Calculated properties

Formula & Space group & Case & Functional & Density of states within about 0.2 eV of the Fermi level [states/eV per atom] \\
\hline
TiNbSi4 & P21/m & (010) surface, 7.1 Å film & PBE & 0.409 \\